Computed values

Crystal & Space group & Theory & Result \\
\hline
ZrTi2Rh & Immm & r2SCAN & number of 4d electrons per zirconium atom in filled states 3.1; barycentre of the filled part of the Zr 4d band referenced to the Fermi energy -2.23 eV; number of 3d electrons per titanium atom in filled states 2.9; barycentre of the filled part of the Ti 3d band referenced to the Fermi energy -1.33 eV; number of 4d electrons per rhodium atom in filled states 8.3; barycentre of the filled part of the Rh 4d band referenced to the Fermi energy -3.31 eV \\
orthorhombic Ba$_6$AgGa$_2$ & Immm, #71 & r2SCAN & number of 5p electrons per barium atom in filled states 6.0; barycentre of the filled part of the Ba 5p band referenced to the Fermi energy -14.47 eV; number of 4d electrons per silver atom in filled states 9.9; barycentre of the filled part of the Ag 4d band referenced to the Fermi energy -4.59 eV; number of 4s electrons per gallium atom in filled states 1.6; barycentre of the filled part of the Ga 4s band referenced to the Fermi energy -5.50 eV \\
monoclinic Y$_6$GaTe$_5$ & C2/m, #12 & r2SCAN+rVV10 & number of 5s electrons per tellurium atom in filled states 1.6; barycentre of the filled part of the Te 5s band referenced to the Fermi energy -12.70 eV; number of 5p electrons per tellurium atom in filled states 4.5; barycentre of the filled part of the Te 5p band referenced to the Fermi energy -4.35 eV \\
triclinic Bi$_4$Cu$_3$V$_2$O$_{14}$ & P$\bar{1}$, #2 & r2SCAN & number of 3d electrons per vanadium atom in filled states 3.0; mean energy of the filled vanadium 3d states measured from the valence band edge -4.04 eV; number of 2p electrons per oxygen atom in filled states 4.9; mean energy of the filled oxygen 2p states measured from the valence band edge -3.33 eV \\
monoclinic NdWO$_4$Cl & C2/m, #12 & r2SCAN & number of 5d electrons per neodymium atom in filled states 1.1; mean energy of the filled neodymium 5d states measured from the valence band edge -3.00 eV; number of 5d electrons per tungsten atom in filled states 3.1; mean energy of the filled tungsten 5d states measured from the valence band edge -4.31 eV; number of 2p electrons per oxygen atom in filled states 4.8; mean energy of the filled oxygen 2p states measured from the valence band edge -2.77 eV \\
Eu3Al2Ge4 & C2/m & r2SCAN & number of 4s electrons per germanium atom in filled states 1.3; barycentre of the filled part of the Ge 4s band referenced to the Fermi energy -8.76 eV; number of 4p electrons per germanium atom in filled states 2.9; barycentre of the filled part of the Ge 4p band referenced to the Fermi energy -2.80 eV \\
triclinic La$_2$CrO$_2$Se$_2$ & P$\bar{1}$, #2 & r2SCAN & number of 2p electrons per oxygen atom in filled states 4.8; mean energy of the filled oxygen 2p states measured from the valence band edge -4.75 eV; number of 4p electrons per selenium atom in filled states 4.7; mean energy of the filled selenium 4p states measured from the valence band edge -3.08 eV \\
Na3VO3S & R3c & r2SCAN & number of 3d electrons per vanadium atom in filled states 3.1; mean energy of the filled vanadium 3d states measured from the valence band edge -3.09 eV; number of 2p electrons per oxygen atom in filled states 4.9; mean energy of the filled oxygen 2p states measured from the valence band edge -2.32 eV; number of 3p electrons per sulfur atom in filled states 5.0; mean energy of the filled sulfur 3p states measured from the valence band edge -0.66 eV \\
tetragonal Sc$_3$HfZn$_4$ & P4/mmm, #123 & r2SCAN & number of 3d electrons per scandium atom in filled states 2.2; barycentre of the filled part of the Sc 3d band referenced to the Fermi energy -1.60 eV; number of 5d electrons per hafnium atom in filled states 3.6; barycentre of the filled part of the Hf 5d band referenced to the Fermi energy -1.91 eV; number of 3d electrons per zinc atom in filled states 9.9; barycentre of the filled part of the Zn 3d band referenced to the Fermi energy -7.28 eV \\
Hf3Ru2Pt & P4/mmm & r2SCAN & number of 5d electrons per hafnium atom in filled states 2.9; barycentre of the filled part of the Hf 5d band referenced to the Fermi energy -3.25 eV; number of 4d electrons per ruthenium atom in filled states 7.4; barycentre of the filled part of the Ru 4d band referenced to the Fermi energy -2.94 eV; number of 5d electrons per platinum atom in filled states 8.9; barycentre of the filled part of the Pt 5d band referenced to the Fermi energy -4.30 eV \\
tetragonal Cs$_2$HgPdCl$_6$ & I4/mmm, #139 & r2SCAN+rVV10 & number of 3p electrons per chlorine atom in filled states 5.6; mean energy of the filled chlorine 3p states measured from the valence band edge -2.69 eV \\
orthorhombic MnPd$_3$Au$_2$ & Cmmm, #65 & r2SCAN & number of 3d electrons per manganese atom in filled states 5.4; barycentre of the filled part of the Mn 3d band referenced to the Fermi energy -3.07 eV; number of 4d electrons per palladium atom in filled states 9.4; barycentre of the filled part of the Pd 4d band referenced to the Fermi energy -2.40 eV; number of 5d electrons per gold atom in filled states 9.7; barycentre of the filled part of the Au 5d band referenced to the Fermi energy -4.12 eV \\
monoclinic Y$_6$Ga$_2$S & P2$_1$/c, #14 & r2SCAN & number of 3p electrons per sulfur atom in filled states 4.6; barycentre of the filled part of the S 3p band referenced to the Fermi energy -5.10 eV \\
La2IrCuGe4 & Amm2 & r2SCAN & number of 3d electrons per copper atom in filled states 9.7; barycentre of the filled part of the Cu 3d band referenced to the Fermi energy -3.51 eV; number of 4s electrons per germanium atom in filled states 1.4; barycentre of the filled part of the Ge 4s band referenced to the Fermi energy -8.76 eV; number of 4p electrons per germanium atom in filled states 2.8; barycentre of the filled part of the Ge 4p band referenced to the Fermi energy -3.11 eV \\
Sc3PTe & P21/m & r2SCAN & number of 3d electrons per scandium atom in filled states 2.0; barycentre of the filled part of the Sc 3d band referenced to the Fermi energy -2.04 eV; number of 3p electrons per phosphorus atom in filled states 4.1; barycentre of the filled part of the P 3p band referenced to the Fermi energy -3.68 eV; number of 5s electrons per tellurium atom in filled states 1.7; barycentre of the filled part of the Te 5s band referenced to the Fermi energy -12.69 eV \\
orthorhombic LaHo$_2$TaO$_7$ & Cmcm, #63 & r2SCAN & number of 5d electrons per lanthanum atom in filled states 1.1; mean energy of the filled lanthanum 5d states measured from the valence band edge -2.21 eV; number of 4f electrons per lanthanum atom in filled states 0.2; mean energy of the filled lanthanum 4f states measured from the valence band edge -1.10 eV; number of 5d electrons per holmium atom in filled states 1.2; mean energy of the filled holmium 5d states measured from the valence band edge -2.43 eV \\
trigonal Y$_3$Sb$_2$As & P$\bar{3}$m1, #164 & r2SCAN+rVV10 & number of 4d electrons per yttrium atom in filled states 2.0; number of 5s electrons per antimony atom in filled states 1.5; barycentre of the filled part of the Sb 5s band referenced to the Fermi energy -9.06 eV; number of 5p electrons per antimony atom in filled states 3.9; barycentre of the filled part of the Sb 5p band referenced to the Fermi energy -2.17 eV; number of 4s electrons per arsenic atom in filled states 1.5 \\
monoclinic Sr$_2$GdIrO$_6$ & P2$_1$/c, #14 & r2SCAN & number of 2p electrons per oxygen atom in filled states 5.0; barycentre of the filled part of the O 2p band referenced to the Fermi energy -3.65 eV \\
Na2Au3TlAs2 & R-3m & r2SCAN & number of 5d electrons per gold atom in filled states 9.7; barycentre of the filled part of the Au 5d band referenced to the Fermi energy -4.28 eV; number of 6s electrons per thallium atom in filled states 1.9; barycentre of the filled part of the Tl 6s band referenced to the Fermi energy -5.47 eV; number of 6p electrons per thallium atom in filled states 1.2; barycentre of the filled part of the Tl 6p band referenced to the Fermi energy -2.97 eV \\
monoclinic ordered Ga$_{0.5}$Al$_{0.5}$F$_2$ & C2/m, #12 & r2SCAN+rVV10 & number of 2p electrons per fluorine atom in filled states 5.6; mean energy of the filled fluorine 2p states measured from the valence band edge -4.68 eV \\
trigonal TlSrPuCl$_6$ & P$\bar{3}$1c, #163 & r2SCAN+U & number of 6s electrons per thallium atom in filled states 2.0; mean energy of the filled thallium 6s states measured from the valence band edge -3.77 eV; number of 6p electrons per thallium atom in filled states 0.6; number of 6d electrons per plutonium atom in filled states 1.8; number of 5f electrons per plutonium atom in filled states 5.2; mean energy of the filled plutonium 5f states measured from the valence band edge -0.55 eV \\
Ge2BrCl3 & C2/m & r2SCAN+rVV10 & number of 4s electrons per germanium atom in filled states 1.9; mean energy of the filled germanium 4s states measured from the valence band edge -5.67 eV; number of 4p electrons per germanium atom in filled states 1.6; number of 4p electrons per bromine atom in filled states 5.2; mean energy of the filled bromine 4p states measured from the valence band edge -2.08 eV; number of 3p electrons per chlorine atom in filled states 5.3 \\
trigonal AcCoTcO$_6$ & P312, #149 & r2SCAN+U & number of 4d electrons per technetium atom in filled states 4.3; mean energy of the filled technetium 4d states measured from the valence band edge -5.17 eV; number of 2p electrons per oxygen atom in filled states 4.8; mean energy of the filled oxygen 2p states measured from the valence band edge -3.83 eV \\
monoclinic SrCuIn & C2/m, #12 & r2SCAN & number of 3d electrons per copper atom in filled states 9.8; barycentre of the filled part of the Cu 3d band referenced to the Fermi energy -2.89 eV; number of 5s electrons per indium atom in filled states 1.5; barycentre of the filled part of the In 5s band referenced to the Fermi energy -5.24 eV; number of 5p electrons per indium atom in filled states 2.7; barycentre of the filled part of the In 5p band referenced to the Fermi energy -2.07 eV \\